Simulation summary

[HSE06 hybrid DFT] KCuSe (space group P63/mmc): formation energy = -0.84 eV per atom
[r2SCAN meta-GGA] SrCa3Pb2 (space group Pn-3m): formation energy = -0.68 eV per atom
[r2SCAN meta-GGA] orthorhombic Al1 Sc1 Si1 (space group #65): formation energy = -0.45 eV per atom
[r2SCAN meta-GGA] rhombohedral Cs1 Na3 Se2 (space group #166): formation energy = -1.22 eV per atom